According to WC, Zn2HgS2Te in Cm (on the lattice of Cd2HgS2Te) (remark: doubtful: the gap is so narrow that the bands may be inverted) has an electron effective mass m* of 0.05 m0.
According to HSE06+D3, C4Cl3CoO4Sn in R3, #146 has an electron effective mass m* of 3.00 m0.
At the rVV10 level, XeF3 in P21/c, #14 shows an electron effective mass m* of 1.66 m0.
According to optB88-vdW, Ca3PClBr2 in P4/mmm, #123 has an electron effective mass m* of 0.40 m0.
According to HSE06, polar orthorhombic zirconium(IV) oxide (under +1.5% shear between [010] and [100]) (remark: doubtful) has an electron effective mass m* of 1.87 m0.
According to r2SCAN, Cu2ZnTiSe4 in I-42m, #121 has an electron effective mass m* of 1.17 m0.
At the SCAN level, BaGe7P12 in R-3, #148 shows an electron effective mass m* of 0.60 m0.
According to r2SCAN, Ag2HfS2Se in C2/m (-1% uniaxial strain along [010]) has an electron effective mass m* of 2.21 m0.
According to LMBJ, Mg2C3 in Pnnm (+1% biaxial strain in the (001) plane) has an electron effective mass m* of 0.52 m0.
At the SCAN level, K2ZnCl2Br2 in I4/mmm (on the lattice of K2CdCl2Br2) shows an electron effective mass m* of 0.49 m0.
At the OFR2 level, Sb2SnTeSe4 in P1 (remark: doubtful) shows an electron effective mass m* of 0.87 m0.
According to r2SCAN, C20H8I2Mn2O8S2 in P-1, #2 has an electron effective mass m* of 2.74 m0.
At the rev-vdW-DF2 level, GePbMg2O4 in Pmm2, #25 (remark: doubtful: the gap is so narrow that the bands may be inverted) shows an electron effective mass m* of 0.36 m0.
At the r2SCAN level, Sn3Br4I2 in P-3m1, #164 (under biaxial strain of +1% in the (0001) plane) shows an electron effective mass m* of 0.56 m0.
According to HSE06, Al2Ga3N3As2 in C2 (-3% biaxial strain in the (001) plane) has an electron effective mass m* of 0.31 m0.
According to PBEsol, AlBiO3 in C2/m has an electron effective mass m* of 0.75 m0.
According to MS-PBEl, BaSrMnO4 in I4mm (remark: doubtful) has an electron effective mass m* of 0.40 m0.
At the MS2 level, Ga2CS in I-42d, #122 (same cell size and shape as Al2CS) shows an electron effective mass m* of 0.34 m0.
At the r2SCAN-L level, orthorhombic potassium metaniobate (under +3% shear between [001] and [100]) (remark: doubtful: the cells may differ in a second way, such as a distortion that only some of them made, so their differences needn't come from the stated change) shows an electron effective mass m* of 0.59 m0.
According to GLLB-SC, SrMgPF in P4/nmm, #129 has an electron effective mass m* of 0.48 m0.
At the r2SCAN+D3(BJ) level, Ga6Al2Se5S3 in P3m1, #156 (+3% equibiaxial strain in (0001), other strain components zero) (remark: doubtful) shows an electron effective mass m* of 0.62 m0.
At the TASK level, a nanosheet of MgCl2 (anhydrous magnesium chloride) (remark: doubtful: the result may have an error that comes from the set-up or the analysis) shows an electron effective mass m* of 0.72 m0.
According to r2SCAN, Rb3KCu2As2 in Pm, #6 (same cell size and shape as Rb3KCu2P2) has an electron effective mass m* of 0.42 m0.
At the HLE17 level, PbTa2O6 (lead metatantalate) in P4/mmm, #123 (remark: doubtful) shows an electron effective mass m* of 0.50 m0.
According to HLE16, lithium niobate-type magnesium titanium trioxide (under biaxial strain of +2% in the (0001) plane) (remark: doubtful) has an electron effective mass m* of 2.34 m0.
At the r2SCAN level, Li3NbO4 (trilithium niobate) in I-42m, #121 (same cell size and shape as Li3VO4) shows an electron effective mass m* of 2.93 m0.
At the vdW-DF2 level, monoclinic indium orthoniobate shows an electron effective mass m* of 1.08 m0.
At the r2SCAN level, Au2B2S2TeSe in C2, #5 shows an electron effective mass m* of 0.16 m0.
According to PBEsol+D3(BJ)-ATM, orthorhombic barium metatitanate (under +1.8% shear between [001] and [010]) has an electron effective mass m* of 0.61 m0. In the lab, unstrained BaTiO3 (P4mm) shows an electron mass of 6.5 m_e.
According to rVV10, C4H5N2O3P in P21/c, #14 (under an applied pressure of 1 GPa) has an electron effective mass m* of 2.57 m0.
According to HLE16, half-Heusler TiNiGe (under uniaxial strain of +2.4% in the [111] direction, other dimensions fixed) has an electron effective mass m* of 0.82 m0.
According to LDA, Pb2CaB6O12 in R-3, #148 (under biaxial strain of -2.25% in the (0001) plane) has an electron effective mass m* of 2.20 m0.